Within DFT (PBE), LaFe3Si2 (space group P6/mmm) (remark: not the ground state; doubtful) is found to have a c lattice constant of 3.647 Å and a mean bond length between the Fe site and its 4 nearest neighbours of 2.385 Å. TaVN2 (space group P-6m2) (under biaxial strain of -2.4% in the (10-10) plane) was studied in DFT (PBE), where its c lattice constant equals 5.412 Å, its crystal density equals 11.31 g/cm³, its nearest-neighbor distance averaged over all atoms equals 2.099 Å, its shortest Ta–neighbor distance in the first coordination shell equals 2.175 Å, its maximum first-shell Ta–neighbour separation r_max equals 2.197 Å and its lattice strain perpendicular to the (10-10) planes equals 1.295 %. In experiments on unstrained Sr2SnO4 (K2MgF4 type, I4/mmm), a = 4.037, c = 12.53 Å. K2NiF4-type Sr2SnO4 (space group I4/mmm) (under biaxial strain of +2.4% in the (100) plane) was studied in DFT (PBEsol), where its c lattice constant equals 12.86 Å, its crystal density equals 5.534 g/cm³, its nearest-neighbor distance averaged over all atoms equals 2.169 Å, its shortest Sr–neighbor distance in the first coordination shell equals 2.453 Å, its maximum first-shell Sr–neighbour separation r_max equals 2.453 Å and its lattice strain perpendicular to the (100) planes equals -1.184 %. TiHfCN (space group P4/mmm) (under biaxial strain of -1.6% in the (100) plane) was studied in DFT (r2SCAN), where its c lattice constant equals 4.323 Å, its crystal density equals 9.695 g/cm³, its nearest-neighbor distance averaged over all atoms equals 2.162 Å, its shortest Hf–neighbor distance in the first coordination shell equals 2.162 Å, its maximum first-shell Hf–neighbour separation r_max equals 2.236 Å and its lattice strain perpendicular to the (100) planes equals 0.879 %.